First-principles data

[r2SCAN] intermetallic La2Rh2Ga (C2/c): average atomic basin volume of lanthanum from Bader analysis = 22.3 Å3, average atomic basin volume of rhodium from Bader analysis = 22.9 Å3, average atomic basin volume of gallium from Bader analysis = 19.8 Å3
[r2SCAN] WAl5 (R-3c): average atomic basin volume of tungsten from Bader analysis = 33.5 Å3, average atomic basin volume of aluminum from Bader analysis = 11.4 Å3
[r2SCAN+rVV10] C22H18Br4O4 (C2/m): average atomic basin volume of carbon from Bader analysis = 8.8 Å3, average atomic basin volume of hydrogen from Bader analysis = 6.2 Å3, average atomic basin volume of oxygen from Bader analysis = 15.4 Å3, average atomic basin volume of bromine from Bader analysis = 33.4 Å3
[r2SCAN+rVV10] Li3Ba2CdBi4 (P-4m2): average atomic basin volume of lithium from Bader analysis = 4.0 Å3, average atomic basin volume of barium from Bader analysis = 30.0 Å3, average atomic basin volume of cadmium from Bader analysis = 26.0 Å3, average atomic basin volume of bismuth from Bader analysis = 46.8 Å3